Crystal & Space group & System & Functional & Result \\
\hline
LiSc₃Pt₄ & #123 & - & r2SCAN+rVV10 & density 11.70 g/cm³; energy above competing phases 3 meV/atom; cohesive energy 6.01 eV/atom; states at Fermi level 0.30 per eV per atom \\
InTi₇N₈ & #225 & - & DFT (r2SCAN) & density 5.89 g/cm³; energy above competing phases 184 meV/atom; cohesive energy 6.15 eV/atom; states at Fermi level 0.47 per eV per atom \\
Sc₃₁HfAg₃₂ & #229 & - & DFT (r2SCAN) & density 6.54 g/cm³; energy above competing phases 10 meV/atom; cohesive energy 3.74 eV/atom; states at Fermi level 0.71 per eV per atom \\
Ta₁₂Al₈ON₃ & #155 & spin polarization neglected & DFT (r2SCAN) & density 11.80 g/cm³; cohesive energy 6.64 eV/atom; states at Fermi level 0.347 per eV per atom \\
BaSr₂₃Ni₂₄O₇₂ & #8 & - & r2SCAN+U & density 5.39 g/cm³; energy above competing phases 2 meV/atom \\
Nb₂NiSi₂ & #12 & - & DFT (r2SCAN) & density 7.04 g/cm³; energy above competing phases 25 meV/atom; cohesive energy 6.11 eV/atom; states at Fermi level 0.17 per eV per atom \\
Fe₃Co₄Si & #166 & - & DFT (r2SCAN) & density 7.98 g/cm³; energy above competing phases 12 meV/atom; cohesive energy 5.00 eV/atom; states at Fermi level 0.25 per eV per atom \\
CaFeP & P4/nmm & - & DFT (r2SCAN) & density 3.94 g/cm³; energy above competing phases 97 meV/atom; cohesive energy 4.16 eV/atom; states at Fermi level 0.09 per eV per atom \\